When Ca4Cu8GaGeAs6 (I-42m) is calculated with PBEsol, the calculated E_g is 0.00 eV.
When PbCd3S4 (Pm) is calculated with HSE06, the average volume per atom is 27.6 Å³ per atom.